Calculations on trigonal C3 Cr1 Si1 Ta1 [P3m1, no. 156] with HISS yield a computed band gap of 0.00 eV.
With DD-r²SCANH, we obtain for cubic Al8 As1 N7 [F-43m, no. 216] a computed band gap of 1.61 eV.
With HSE12s, we obtain for tetragonal titanium orthosilicate (TiSiO4) [I-4, no. 82] a computed band gap of 6.28 eV.
With revM06, we obtain for monoclinic Ge5 Si1 Sn2 [Cm, no. 8] a computed band gap of 1.66 eV.
Calculations on rhombohedral yttrium gallium aluminum nitride (Y2Ga2AlN5) [R-3m, no. 166] with RS-DDH yield a computed band gap of 1.90 eV.
With vdW-DF-C09, we obtain for NiCrF6 [R-3] (remark: not the ground state) a computed band gap of 0.00 eV.
Calculations on orthorhombic intermetallic Hf5Cr [Cmmm, no. 65] (on the lattice of Ti5Cr) with HSE06 hybrid DFT yield a computed band gap of 0.00 eV.
With HSE06 hybrid DFT, we obtain for AgCoB [P4/nmm] a computed band gap of 0.00 eV.